Calculated properties

Q: What does hybrid DFT (HSE06) give for the complex formed by a Ga vacancy defect and substitutional Cd on the Ga site in wurtzite gallium nitride in P6_3mc (net spin 2 μB at charge -2 and 1 μB at charge -3) (remark: the pair isn't bound at some charges)?
A: The triple acceptor level (-2/-3) above Ev is 2.11 eV and the triple acceptor level (-2/-3) below Ec is 1.10 eV.

Task: estimate the DD-RSH-CAM result for substitutional Se on the O site in ferroelectric lithium tantalate.
Answer: transition level (+4/+2) above Ev 3.19 eV, transition level (+4/+2) below Ec 3.35 eV, transition level (+2/0) above Ev 3.73 eV and transition level (+2/0) below Ec 2.81 eV

Q: What does DD-r²SCAN give for the complex formed by a Si vacancy defect and substitutional B on the Si site in zinc-blende Si0.5Ge0.5 (an ordered alloy, net spin 1 μB at charge 0 and 2 μB at charge -1) (remark: the spin is unsure)?
A: The acceptor level (0/-1) above Ev is 0.35 eV and the acceptor level (0/-1) below Ec is 0.74 eV.

Q: What does DD-r²SCAN give for a native O interstitial in ordered Hf0.5Zr0.5O2 in Pc (net spin 1 μB at charge -1 and 0 μB at charge -2) (remark: one charge is never the lowest (negative U))?
A: The double acceptor level (-1/-2) above Ev is 2.12 eV and the double acceptor level (-1/-2) below Ec is 4.21 eV.

Task: estimate the hybrid DFT (HSE06) result for an interstitial B atom in ordered Ga0.25Al0.75P in P-43m (an ordered alloy) (remark: a lower state may be missing; a charge may not be stable; this method missed its lab check).
Answer: donor level (+1/0) above Ev 1.73 eV, donor level (+1/0) below Ec 0.58 eV, acceptor level (0/-1) above Ev 1.86 eV and acceptor level (0/-1) below Ec 0.45 eV

Task: estimate the hybrid DFT (HSE06) result for the complex formed by substitutional Si on the Y site and substitutional Ca on the Y site in cubic yttria (in its lowest form at each charge) (remark: its two charges lie on unlike sites or axes; not checked against measurements).
Answer: donor level (+1/0) above Ev 1.06 eV, dε(+1/0)/dP, referenced to the VBM -10 meV/GPa and pressure coefficient of EC − ε(+1/0) 39 meV/GPa

Q: What does r²SCAN with HSE06 band edges give for an interstitial Mn atom in HfSiO4 (hafnium silicate) in I4_1/amd (remark: a lower state may be missing; less sure for a partly filled d or f shell; a charge may not be stable; the host's gap may be too narrow)?
A: The triple acceptor level (-2/-3) above Ev is 6.15 eV and the triple acceptor level (-2/-3) below Ec is 1.09 eV.

Task: estimate the HSE06 on r²SCAN geometries result for an added Pd atom in a-Si3N4 (mean over cells' lowest sites) (remark: not checked against measurements; a learned potential made the glass; the guest binds to a flaw of the glass in some cells).
Answer: double donor level (+2/+1) above Ev 0.91 eV and donor level (+1/0) above Ev 1.47 eV

Q: What does hybrid DFT (HSE06) give for substitutional N on the O site in PbZrO3 (PZO) in Pbam (on the 4f site with 2 Zr neighbours at a mean 2.05 Å) (remark: an unsure finite-size correction; the host's gap is unsure; not checked against measurements)?
A: The transition level (+5/+2) above Ev is 1.22 eV and the transition level (+5/+2) below Ec is 2.71 eV.

Q: What does r²SCAN+rVV10 with spin–orbit coupling give for Mn interstitial inside the layer of free-standing monolayer 2H-MoTe2 (remark: such values missed their lab check)?
A: The double acceptor level (-1/-2) above Ev is 1.74 eV, the double acceptor level (-1/-2) below Ec is -0.71 eV and the charge-state transition energy E(-1/-2) on the absolute vacuum scale is -3.20 eV.

Task: estimate the hybrid DFT (HSE06) result for Pd on Ge's site in Ge4Se3S in P-1 (an ordered alloy, on the 2i site with 1 S + 2 Se neighbours at a mean 2.53 Å) (remark: less sure for a partly filled d or f shell).
Answer: acceptor level (0/-1) above Ev 0.57 eV, acceptor level (0/-1) below Ec 0.90 eV, double acceptor level (-1/-2) above Ev 0.85 eV and double acceptor level (-1/-2) below Ec 0.62 eV

Q: What does DD-r²SCAN give for an interstitial H atom in rhombohedral LAO in R-3c (net spin 1 μB at charge 0 and 0 μB at charge -1) (remark: one charge is never the lowest (negative U))?
A: The acceptor level (0/-1) above Ev is 3.74 eV and the acceptor level (0/-1) below Ec is 2.50 eV.

Task: estimate the DD-PBE0 on r²SCAN geometries result for an added La atom in a-GeO2 (mean over cells' lowest sites) (remark: not checked against measurements; a learned potential made the glass).
Answer: transition level (+3/+1) above Ev 3.89 eV

Q: What does hybrid DFT (HSE06) give for substitutional Be on the Ga site in α-gallium(III) oxide (remark: the host's gap may be too narrow; not checked against measurements)?
A: The transition level (+1/-1) above Ev is 1.26 eV and the transition level (+1/-1) below Ec is 3.38 eV.

Q: What does hybrid DFT (HSE06) give for Pb on Ti's site in cubic SrTiO3 in Pm-3m (remark: spin-orbit coupling matters here, and is left out; a charge may not be stable; the host's gap is unsure)?
A: The transition level (0/-2) above Ev is 3.04 eV and the transition level (0/-2) below Ec is 0.29 eV.

Q: What does r²SCAN with HSE06 band edges give for an interstitial P atom in magnesium aluminate spinel (remark: a lower state may be missing; the guest may have taken a host atom's site; not converged with the cell's size; the host's gap may be too narrow)?
A: The transition level (-1/-3) above Ev is 5.67 eV and the transition level (-1/-3) below Ec is 1.51 eV.

Q: What does DD-RSH-CAM give for an interstitial Cu atom in bixbyite indium(III) oxide (remark: a lower state may be missing; less sure for a partly filled d or f shell; the host's gap may be too wide; this method missed its lab check)?
A: The triple donor level (+3/+2) above Ev is 0.68 eV.

Q: What does DFT (r2SCAN) give for B on Be's site next to F on O's site in wurtzite BeO in P63mc (in its lowest form at each charge) (remark: not checked against measurements)?
A: The donor level (+1/0) above Ev is 5.49 eV, the dε(+1/0)/dP, referenced to the VBM is 14 meV/GPa and the pressure coefficient of EC − ε(+1/0) is 35 meV/GPa.

Task: estimate the hybrid DFT (HSE06) result for Y-for-B substitution in a suspended h-BN monolayer (remark: such values missed their lab check).
Answer: donor level (+1/0) above Ev -0.47 eV and charge-state transition energy E(+1/0) on the absolute vacuum scale -7.04 eV

Q: What does HISS give for Si on Ga's site next to a vacancy of Ga in InGaZnO4 in P2/m (with its cations ordered, net spin 1 μB at charge +1 and 0 μB at charge 0) (remark: one charge is never the lowest (negative U); this method missed its lab check)?
A: The donor level (+1/0) above Ev is 2.16 eV and the donor level (+1/0) below Ec is 1.88 eV.

Q: What does HISS give for S on O's site next to Zr on Si's site in α-quartz SiO2 in P3221 (net spin 0 μB at charge +2 and 1 μB at charge +1, in a metastable form at charge +1) (remark: it has rearranged away from the named sites; this method missed its lab check)?
A: The double donor level (+2/+1) above Ev is 2.19 eV and the double donor level (+2/+1) below Ec is 6.79 eV.

Task: estimate the PBEsol on r²SCAN geometries result for an excess Ge atom in a SiC:H dielectric with 42% H (mean over cells' lowest sites) (remark: not checked against measurements; the glass is a bond-switching model; charge or spin leaves the guest in some cells; a charge between them is left out, as it didn't stay on the guest; inside a band).
Answer: transition level (+2/0) above Ev -0.11 eV

Q: What does hybrid DFT (HSE06) give for nitrogen substituting for oxygen in amorphous indium zinc oxide with In:Zn = 5:1 (at an O site originally bonded to In at 2.05 Å, In at 2.09 Å, In at 2.09 Å) (remark: a learned potential made the glass; not checked against measurements, and a related check on crystals missed; one site in one model; may include the glass's own relaxation; includes a lasting rearrangement of the glass)?
A: The transition level (+1/-1) above Ev is 1.42 eV.

Q: What does HISS give for C on Si's site next to interstitial Cr in diamond cubic Si in Fd-3m (net spin 5 μB at charge +1 and 4 μB at charge 0, in a metastable form at charge +1) (remark: the pair isn't bound at some charges; a lower electronic state isn't ruled out; this method missed its lab check)?
A: The donor level (+1/0) above Ev is 0.63 eV and the donor level (+1/0) below Ec is 0.79 eV.

Task: estimate the DD-RSH-CAM result for substitutional Cu on the Zn site in ordered Mg0.25Zn0.75Se in P-43m (an ordered alloy) (remark: less sure for a partly filled d or f shell; this method missed its lab check).
Answer: acceptor level (0/-1) above Ev 1.99 eV and acceptor level (0/-1) below Ec 1.39 eV

Task: estimate the DD-r²SCAN result for Cr on Al's site in wurtzite AlN in P63mc (net spin 4 μB at charge -1 and 5 μB at charge -2).
Answer: double acceptor level (-1/-2) above Ev 5.68 eV and double acceptor level (-1/-2) below Ec 0.97 eV

Task: estimate the hybrid DFT (HSE06) result for substitutional Pb on the B site in Al7BN8 in Cm (an ordered alloy) (remark: spin-orbit coupling matters here, and is left out; a charge may not be stable; the host's gap may be too narrow; this method missed its lab check).
Answer: donor level (+1/0) above Ev 2.80 eV, donor level (+1/0) below Ec 2.25 eV, acceptor level (0/-1) above Ev 2.83 eV and acceptor level (0/-1) below Ec 2.22 eV

Q: What does hybrid DFT (HSE06) give for substitutional Ni on the Mg site in rock-salt magnesium oxide (net spin 0 μB at charge +2 and 1 μB at charge +1)?
A: The double donor level (+2/+1) above Ev is 0.59 eV and the double donor level (+2/+1) below Ec is 5.95 eV.

Task: estimate the HISS result for the complex formed by an O vacancy defect and substitutional N on the O site in baddeleyite-type hafnia (on the O site with 3 Hf neighbours at a mean 2.08 Å and the O site with 3 Hf neighbours at a mean 2.08 Å, net spin 0 μB at charge +3 and 1 μB at charge +2, in a metastable form at charge +2) (remark: one charge is never the lowest (negative U); this method missed its lab check).
Answer: triple donor level (+3/+2) above Ev 4.33 eV and triple donor level (+3/+2) below Ec 2.24 eV

Q: What does G0W0 from r²SCAN + r²SCAN relaxation energies give for Co on Sc's site in cubic Sc2O3 in Ia-3 (on the 8a site with 6 O neighbours at a mean 2.12 Å) (remark: less sure for a partly filled d or f shell; the host's gap may be too narrow; not converged with the cell's size; not checked against measurements)?
A: The donor level (+1/0) above Ev is 1.67 eV.

Task: estimate the hybrid DFT (HSE06) result for substitutional Rh on the Ga site in zinc-blende gallium phosphide in F-43m (in its lowest form at each charge) (remark: the spin is unsure; not checked against measurements).
Answer: acceptor level (0/-1) above Ev 0.92 eV, dε(0/-1)/dP, referenced to the VBM 24 meV/GPa and pressure coefficient of EC − ε(0/-1) -44 meV/GPa

Q: What does hybrid DFT (HSE06) give for substitutional Cl on the As site in ordered Ga0.875Al0.125As in F-43m (an ordered alloy, on the 16e site with 4 Ga neighbours at a mean 2.46 Å) (remark: spin-orbit coupling matters here, and is left out)?
A: The transition level (+2/0) above Ev is 1.15 eV and the transition level (+2/0) below Ec is 0.34 eV.